Computed values

van der Waals heterostructure of monolayer InSe on polar monolayer Ga$_2$Te$_3$ (α-In$_2$Se$_3$ structure), 1×1 on 1×1 cells, the polar layer strained to fit
functional: r²SCAN+rVV10
remark: not checked against measurements
biaxial strain of the α-In2Se3-type Ga2Te3 layer: -2.15 %
magnitude of the electrostatic potential step across a lone α-In2Se3-type Ga2Te3 layer on this lattice: 0.921 V
biaxial strain in the InSe layer: 0.00 %